Calculated properties

Calculations on Hf2Ni3Cu2 [C2/m] with r²SCAN yield a Cu quadrupolar coupling constant CQ (absolute value) of 12.7 MHz and a Cu NQR frequency ν_NQR (highest line) of 6.55 MHz.

With r²SCAN, we obtain for Ca2Pt3Ga4Ge [P-4m2] a Ge quadrupolar coupling constant CQ (absolute value) of 50.9 MHz and a Ge NQR frequency ν_NQR (highest line) of 8.48 MHz.